La$_{5}$Ta$_{2}$O$_{12}$ in C2/m by SevenNet-l3i5 (machine-learned potential) → Hill shear modulus 48.81 GPa, VRH Young's modulus 130.7 GPa, Poisson's ratio (Hill) 0.339, polycrystalline longitudinal sound velocity 5.387 km/s, polycrystalline shear wave velocity 2.659 km/s, θ$_{D}$ from elastic constants 354.1 K